Task: estimate the HSE06//r2SCAN+rVV10 result for an AlN(10-10) slab with 6.5 HBr per nm² adsorbed on its originally bare surface (0.93 nm² surface cell).
Answer: valence band edge of the top half of the slab, referenced to the vacuum level -6.67 eV and CBM of the slab's upper half vs. vacuum -2.68 eV

Task: estimate the r2SCAN+rVV10 result for hydroxylated bixbyite Y2O3(111), with 3.1 bridging OH per nm² (1.94 nm² surface cell).
Answer: valence band edge of the top half of the slab, referenced to the vacuum level -5.11 eV and CBM of the slab's upper half vs. vacuum -1.26 eV

Task: estimate the r2SCAN+rVV10 result for an InP(110) slab with 4.1 HF per nm² adsorbed on its originally bare surface (1.47 nm² surface cell) (remark: a rebuilt layer, which a real surface needn't reach; this method missed its lab check on level shifts).
Answer: valence band edge of the top half of the slab, referenced to the vacuum level -6.02 eV and CBM of the slab's upper half vs. vacuum -4.15 eV

Task: estimate the HSE06//r2SCAN+rVV10 result for fluorinated rutile SnO2(110), with 4.7 terminal F and 4.7 bridging F per nm², after replacing 3.1 O per nm² by 2 F each (1.29 nm² cell) (remark: a rebuilt layer, which a real surface needn't reach; sensitive to the slab's thickness).
Answer: valence band edge of the top half of the slab, referenced to the vacuum level -11.78 eV and CBM of the slab's upper half vs. vacuum -8.45 eV

Q: What does r2SCAN+rVV10 give for HBr/a-HfO2 (coverage 5.0 nm⁻², clean starting surface) (1.20 nm² surface cell) (remark: a rebuilt layer, which a real surface needn't reach; one patch of a glass that a learned potential made)?
A: The valence band edge of the top half of the slab, referenced to the vacuum level is -7.22 eV and the CBM of the slab's upper half vs. vacuum is -3.44 eV.

Task: estimate the r2SCAN+rVV10 result for a rearranged form of amorphous InGaZnO4 with OH, after replacing 1.7 OH per nm² by F (1.16 nm² cell) (remark: one patch of a glass that a learned potential made).
Answer: valence band edge of the top half of the slab, referenced to the vacuum level -7.11 eV and CBM of the slab's upper half vs. vacuum -4.75 eV

Task: estimate the r2SCAN+rVV10 result for α-quartz SiO2(0001) with 9.7 geminal silanols per nm², after replacing 0.7 OH per nm² by F (1.44 nm² cell).
Answer: valence band edge of the top half of the slab, referenced to the vacuum level -8.20 eV and CBM of the slab's upper half vs. vacuum -1.92 eV

Task: estimate the r2SCAN+rVV10 result for β-Si3N4(0001) with 6.0 OH and 6.0 NH per nm², after replacing 6.0 OH per nm² by F (1.50 nm² cell) (remark: the starting surface has a lower form).
Answer: valence band edge of the top half of the slab, referenced to the vacuum level -6.25 eV and CBM of the slab's upper half vs. vacuum -0.93 eV

Task: estimate the r2SCAN+rVV10 result for 4H-SiC(0001), with one OH on each top Si atom, after replacing 12.2 OH per nm² by F (0.98 nm² cell) (remark: a rebuilt layer, which a real surface needn't reach; on the hexagonally stacked one of this polytype's two terraces; the starting surface has a lower form; this method missed its lab check on level shifts).
Answer: valence band edge of the top half of the slab, referenced to the vacuum level -8.71 eV and CBM of the slab's upper half vs. vacuum -5.88 eV

Task: estimate the HSE06//r2SCAN+rVV10 result for bare Si0.5Ge0.5(100), with buckled dimers (p(2×2)) (1.23 nm² surface cell) (remark: one random arrangement of the alloy).
Answer: valence band edge of the top half of the slab, referenced to the vacuum level -5.42 eV and CBM of the slab's upper half vs. vacuum -4.61 eV

Q: What does HSE06//r2SCAN+rVV10 give for HCl/a-Al2O3 (coverage 5.4 nm⁻², clean starting surface) (1.11 nm² surface cell) (remark: a rebuilt layer, which a real surface needn't reach; one patch of a glass that a learned potential made)?
A: The valence band edge of the top half of the slab, referenced to the vacuum level is -8.63 eV and the CBM of the slab's upper half vs. vacuum is -3.17 eV.

Task: estimate the r2SCAN+rVV10 result for the initially clean α-MoO3(010) surface after adsorption of 1.5 HF molecules per nm² (1.29 nm² surface cell) (remark: the slab may be too thin).
Answer: valence band edge of the top half of the slab, referenced to the vacuum level -8.89 eV and CBM of the slab's upper half vs. vacuum -6.57 eV

Task: estimate the HSE06//r2SCAN+rVV10 result for reconstructed hydroxylated hexagonal La2O3(0001) with OH groups after adsorption of 0.8 HF/nm² (1.20 nm² surface cell) (remark: a rebuilt layer, which a real surface needn't reach).
Answer: valence band edge of the top half of the slab, referenced to the vacuum level -5.39 eV and CBM of the slab's upper half vs. vacuum -0.88 eV

Q: What does HSE06//r2SCAN+rVV10 give for a MgO(100) slab with 8.5 HCl per nm² adsorbed on its originally bare surface (1.41 nm² surface cell) (remark: a rebuilt layer, which a real surface needn't reach)?
A: The valence band edge of the top half of the slab, referenced to the vacuum level is -8.43 eV and the CBM of the slab's upper half vs. vacuum is -2.33 eV.

Task: estimate the HSE06//r2SCAN+rVV10 result for F/GaN(10-10) with 18.3 F atoms nm⁻² adsorbed on the originally clean surface (0.99 nm² surface cell) (remark: a rebuilt layer, which a real surface needn't reach).
Answer: valence band edge of the top half of the slab, referenced to the vacuum level -8.59 eV and CBM of the slab's upper half vs. vacuum -4.98 eV

Task: estimate the HSE06//r2SCAN+rVV10 result for hydroxylated wurtzite ZnO(0001) with 5.6 bridging OH per nm², after replacing 0.9 OH per nm² by F (1.08 nm² surface cell) (remark: the polar slab has an unscreened field).
Answer: valence band edge of the top half of the slab, referenced to the vacuum level -5.45 eV and CBM of the slab's upper half vs. vacuum -2.57 eV

Task: estimate the HSE06//r2SCAN+rVV10 result for Br-substituted rutile TiO2(110) (initially bare, 5.2 O/nm² replaced, 2 Br per O) (1.15 nm² surface cell) (remark: a rebuilt layer, which a real surface needn't reach; sensitive to the slab's thickness).
Answer: valence band edge of the top half of the slab, referenced to the vacuum level -7.88 eV and CBM of the slab's upper half vs. vacuum -5.45 eV

Q: What does r2SCAN+rVV10 give for initially bare bixbyite In2O3(111), after replacing 0.6 O per nm² by 2 Br each (1.78 nm² cell)?
A: The valence band edge of the top half of the slab, referenced to the vacuum level is -6.77 eV and the CBM of the slab's upper half vs. vacuum is -5.28 eV.

Q: What does r2SCAN+rVV10 give for β-Ga2O3(010) prehydroxylated to 5.8 terminal and 5.8 bridging OH per nm² and then covered with 2.9 adsorbed HCl per nm² (1.37 nm² surface cell)?
A: The valence band edge of the top half of the slab, referenced to the vacuum level is -7.25 eV and the CBM of the slab's upper half vs. vacuum is -3.79 eV.